First-principles data

optB86b-vdW on r²SCAN geometries predicts that Cr on Al's site in NiAl in Pm-3m (rich limits set by the pure elements or spontaneous vacancies, ignoring other compounds) (remark: not checked against measurements) has a heat of solution of bulk chromium at the Ni-rich limit of 0.51 eV and a heat of solution of bulk chromium at the Al-rich limit of 1.58 eV.

B3LYP-D4/C-PCM predicts that Si-O bond breaking by acid hydrolysis (H3O⁺, aqueous) in the Si(OSiH3)(OH)2-OSiH3 cluster model of SiO2 (microsolvated by 4 extra waters, 1 mol/L etchant, associative route) (remark: this method missed its lab check; probably too high, as the hydronium must stay beside the bond) has a free-energy increase ΔG at 25 °C between the two states identified by ωB97M-V as setting the barrier of 89.0 kJ/mol.

HISS gives the Ca-Be pair (CaGa–BeGa) in alpha-gallium(III) nitride (N↑ − N↓ equivalent to 0 μB at q = 0 and 1 μB at q = -1) (remark: this method missed its lab check) an acceptor ionization energy (-1/0) of 1.06 eV and a (-1/0) thermodynamic transition level below the conduction band edge of 3.00 eV.

PBEsol on HSE06 geometries gives Tc on Al's site in alpha-Al2O3 in R-3c (charge +1, spin 3/2, about C3 symmetry, nucleus: Al with 6 O at 1.85 to 1.98 Å, 3.52 Å from the atom with the most spin, mean of 3 alike) (remark: the isotropic part lacks core polarization) an isotropic component of the aluminum-27 hyperfine interaction of 3.28 MHz and a ²⁷Al anisotropic hyperfine constant b (A∥ = a + 2b) of 0.64 MHz.

r²SCAN+rVV10 predicts that a single S adatom on bare β-Si3N4(0001) (remark: not checked against measurements; the surface is metastable, as it has a lower form; one such structure, met by chance) has an adsorption energy from the free atom, once it has entered or rearranged the surface of -4.296 eV.

r2SCAN predicts that In-vacancy defect near the interface between Al2O3 and In0.5Ga0.5As(110) (2.6 Å into the In0.5Ga0.5As from interface 2, the lower (110) face of In0.5Ga0.5As against Al2O3, at a site bonded to 4 As, Fermi level at the VBM of In0.5Ga0.5As, against tetragonal In) (remark: one site in one model; includes a wider rearrangement of the stack; the defect moves or rebonds away from this site; a charge may be bound only by the small cell; an unsure charge correction; not checked against measurements) has a formation energy, charge state -3 of 2.32 eV.

DD-PBE0 on HSE06 geometries predicts that Tc incorporated on the Zr sublattice (TcZr) in monoclinic zirconium dioxide (charge +2, spin 1/2, about C1 symmetry, nucleus: O with 1 Tc at 1.99 Å and 3 Zr at 2.24 to 2.44 Å, 1.99 Å from the atom with the most spin) has a Fermi contact hyperfine coupling a_iso of ¹⁷O of -2.31 MHz, a ¹⁷O dipolar hyperfine coupling T (A∥ = a_iso + 2T) of -9.89 MHz, a ¹⁷O quadrupole coupling constant of -5.36 MHz and an atomic spin population (Voronoi partitioning) of 0.043 electrons.

r²SCAN+rVV10 gives the reaction O-H* + ZrCl4 → O-ZrCl3* + HCl (first ligand exchange) on amorphous InGaZnO4 with 6.9 OH per nm² (1.16 nm² cell) (remark: includes a rearrangement of the surface; one patch of a glass that a learned potential made; other bonds change too) a ZPE correction to E_ads (before reaction) of 0.03 eV.

ωB97M-V//ωB97X-D3(BJ) gives a gas-phase oxidative-addition intermediate (reactants Pt(CH3)2 + PH3, product PtH(CH3)2(PH2)) (S = 0, new bonds formed and old bonds not yet broken) (remark: not checked against measurements; strong spin-orbit coupling is left out) a relative enthalpy at 298 K (vs. separated reactants) of -71.4 kJ/mol.

HSE06 gives the S-N pair (SSi–NSi) in diamond cubic silicon in Fd-3m (charge 0, spin 1/2, about C3v symmetry, nucleus: Si with 4 Si at 2.35 to 2.41 Å, 5.92 Å from the atom with the most spin, mean of 6 alike) (remark: the cell is far too small for this state; sensitive to the k-mesh) an atomic spin population (Voronoi partitioning) of 0.007 electrons, a s-orbital spin population in the atom's PAW sphere of 0.001 electrons and an integrated p spin density inside the atomic PAW sphere of 0.001 electrons.

r2SCAN gives a Zn atom (bonded to 3 O and 1 H; to 4 O without the defect; 1.72 Å from the defect) at interstitial H (charge -1; as H on metal; nearest metals Zn at 1.7 Å, Zn at 1.7 Å, Zn at 2.1 Å, Zn at 2.6 Å and In at 3.1 Å) in a-In-Zn-O (cation ratio In:Zn = 1:5) (remark: not checked against measurements; a learned potential made the glass; usually not the lowest form at this charge; without the cell's charged background, about 0.2 eV higher per unit of positive charge; with the core hole its sign may differ) an initial-state Zn 1s core-level shift (CLS) from the mean Zn binding energy in the defect-free film of 0.34 eV and a Zn 1s binding energy shift without final-state effects, relative to the same atom in the absence of the defect of 0.06 eV.

optB88-vdW//rev-vdW-DF2 gives SiBr2CH3 adsorbed on the (110) facet of tetragonal-phase MoSi2 terminated by molybdenum and silicon (remark: the same calculation in rev-vdW-DF2 missed its lab check) a formation energy relative to CH4(g), SiH4(g), HBr(g) and H2(g) of -3.39 eV.

LAK with a full core hole on r²SCAN geometries predicts that the O atom (of those within 4 Å) whose 1s level changes most at an O vacancy (charge +2) in amorphous 4:2:3 indium-gallium-zinc oxide (remark: such values missed their lab check; a learned potential made the glass; some sites aren't minima in HSE06; some sites include a lasting rearrangement of the glass) has an E_centroid (O K-edge XAS, 528–548 eV, 1 eV broadening, calibrated to expt. ZnO peak, avg. of the 3 sites bonded to 3 In) of 538.06 eV, a centre of gravity of the oxygen K-edge absorption spectrum in the range 528–548 eV (broadened by 1 eV, calibrated to the experimental ZnO peak), mean for the 3 sites with 3 In and 1 Zn nearest neighbours of 538.10 eV, an O K-edge XANES onset energy shift with respect to the same atom in the defect-free host, 24-site average of -0.10 eV, a lowest value over 24 sites of the oxygen K-edge X-ray absorption onset shift, referenced to the same atom without the defect of -1.66 eV, a defect-induced shift of the O K-edge XAS onset for the same atom (highest of 24 sites) of 0.95 eV and a standard deviation (1σ) of the O K-edge absorption onset shift over 24 sites of 0.66 eV.

HSE06 gives the vacancy-Al pair (VC–AlSi) in 3C-silicon carbide in F-43m (3C polytype, charge 0, spin 1/2, about Cs symmetry, nucleus: C with 4 Si at 1.86 to 1.89 Å, 4.88 Å from the atom with the most spin, mean of 2 alike) a principal ¹³C hyperfine coupling constant of smallest magnitude of 20.8 MHz, a ¹³C hyperfine tensor eigenvalue with the second-largest absolute value of 21.0 MHz, a largest-magnitude principal component of the carbon-13 HFC tensor of 31.5 MHz and a core-polarization contribution to the ¹³C isotropic hyperfine coupling constant of -3.25 MHz.

r2SCAN predicts that a Ga atom (bonded to 4 O; 3.48 Å from the defect) at an O vacancy (charge 0; the missing O was bonded to 2 Ga and 1 Zn; nearest metals Ga at 1.2 Å, Ga at 1.5 Å, Zn at 2.7 Å, Ga at 3.5 Å and Zn at 3.6 Å) in a-Ga-Zn-O (cation ratio Ga:Zn = 2:1) (remark: such values missed their lab check; a learned potential made the glass; includes a lasting rearrangement of the glass) has a quadrupole interaction constant C_Q of the ⁷¹Ga nucleus of 11.2 MHz and an electric-field-gradient (EFG) asymmetry η of 0.24.

r2SCAN predicts that an O atom (bonded to 2 In and 2 Zn; 2.95 Å from the defect) at an O vacancy with two H 4.3 Å away (charge 0; as two H on metals; the missing O was bonded to 4 In; the metals nearest to the vacant site are In at 2.2 Å, In at 2.7 Å, In at 2.7 Å, In at 2.9 Å and Zn at 3.0 Å) in a-In-Zn-O (cation ratio In:Zn = 1:2) (remark: not checked against measurements; a learned potential made the glass; includes a lasting rearrangement of the glass; with the core hole its sign may differ) has an initial-state O 1s core-level shift (CLS) from the mean O binding energy in the defect-free film of 0.51 eV and an O 1s binding energy shift without final-state effects, relative to the same atom in the absence of the defect of 0.08 eV.